Simulation summary

According to r2SCAN meta-GGA, tetragonal TaNb2Be2 (space group P4/mbm) has a magnetic moment per atom of 0.0 μ_B/atom.
According to r2SCANh, tetragonal TiBe16Ge15As32 (space group P-4) has a magnetic moment per atom of 0.0 μ_B/atom.
At the r2SCAN meta-GGA level, hexagonal YSi2 (space group P6/mmm) shows a magnetic moment per atom of 0.0 μ_B/atom.
At the r2SCAN+rVV10 level, tetragonal Pu2Rh2Bi (space group P4/mbm) (remark: the magnetic order is undecided) shows a magnetic moment per atom of 0.0 μ_B/atom.
At the r2SCAN meta-GGA level, orthorhombic CaAu (space group Cmcm) shows a magnetic moment per atom of 0.0 μ_B/atom.
According to r2SCAN meta-GGA, orthorhombic Rb2ZnSnSe4 (space group Fddd) has a magnetic moment per atom of 0.0 μ_B/atom.
According to r2SCAN+rVV10, BiSc3Te2 (space group R-3m) has a magnetic moment per atom of 0.0 μ_B/atom.
At the r2SCAN+rVV10 level, hexagonal RaAg (space group P6_3/mmc) shows a magnetic moment per atom of 0.0 μ_B/atom.
According to HSE06+D3, orthorhombic LiHgI3 (space group Cmc2_1) has a magnetic moment per atom of 0.0 μ_B/atom.
According to rev-vdW-DF2, hexagonal BaPt (space group P6_3/mmc) has a magnetic moment per atom of 0.0 μ_B/atom.
According to r2SCAN+rVV10, monoclinic Ag2CdGeTeSe3 (space group Cm) has a magnetic moment per atom of 0.0 μ_B/atom.
At the HSE06 hybrid DFT level, PrMoO4Br (space group C2/m) (remark: 4f moments left out) shows a magnetic moment per atom of 0.0 μ_B/atom.
At the r2SCAN meta-GGA level, orthorhombic Sr23LuZr4O32 (space group Cmmm) shows a magnetic moment per atom of 0.0 μ_B/atom.
At the HSE06 hybrid DFT level, YCuTe2 (space group P2/m) shows a magnetic moment per atom of 0.0 μ_B/atom.
According to HSE06 hybrid DFT, spinel MnFe2O4 (space group Fd-3m) has a magnetic moment per atom of 0.7 μ_B/atom. Experimentally, MnFe2O4 (Fd-3m) has a saturation moment per atom of 0.659 μB (spinel, polycrystal, 4.1 K, slowly cooled and annealed).
At the r2SCAN meta-GGA level, orthorhombic Ca2AgSi3 (space group Fmmm) shows a magnetic moment per atom of 0.0 μ_B/atom.
According to optB86b-vdW, TaOI2 (space group C2/m) has a magnetic moment per atom of 0.0 μ_B/atom.
At the HSEsol level, chalcopyrite CdSiSb2 shows a magnetic moment per atom of 0.0 μ_B/atom.
At the r2SCAN meta-GGA level, BeHgGe2P4 (space group I-4) shows a magnetic moment per atom of 0.0 μ_B/atom.
At the r2SCAN meta-GGA level, orthorhombic TmAuGa2 (space group Cmcm) (remark: 4f moments left out) shows a magnetic moment per atom of 0.0 μ_B/atom.
At the r2SCAN+rVV10 level, tetragonal FeCrTeO6 (space group P4_2nm) shows a magnetic moment per atom of 0.2 μ_B/atom.
According to r2SCAN+U, PrFe3(BO3)4 (space group R32) (remark: 4f moments left out) has a magnetic moment per atom of 0.0 μ_B/atom.
According to r2SCAN+U+rVV10, CrV(P2O7)2 (space group P1) (remark: the magnetic order is undecided) has a magnetic moment per atom of 0.1 μ_B/atom.
At the r2SCAN+rVV10 level, orthorhombic CaSc2S4 (space group Pnma) shows a magnetic moment per atom of 0.0 μ_B/atom.